Simulation summary

orthorhombic La3CuO2S3 [Pnma] / r2SCAN with spin–orbit coupling / valence spin splitting: 0.00 meV / valence spin splitting coefficient α: 0.00 eV Å / conduction spin splitting: 0.00 meV / conduction spin splitting coefficient α: 0.00 eV Å
rhombohedral Ge2TeI2 [R-3m] / r2SCAN with spin–orbit coupling / valence spin splitting: 0.00 meV / valence spin splitting coefficient α: 0.00 eV Å / conduction split off energy: 0.27 eV / conduction spin splitting: 0.00 meV / conduction spin splitting coefficient α: 0.00 eV Å